Calculated properties

Formula & Symmetry & Theory & Computed minimum vertical gap between the valence and conduction bands [eV] & Computed fundamental gap including spin–orbit effects [eV] \\
\hline
C6H6NNaO3S & P21/c & HSE06 & 4.27 & 4.13 \\
RaLaCuTe3 & Cmcm & r2SCAN+rVV10 & 1.34 & 0.88 \\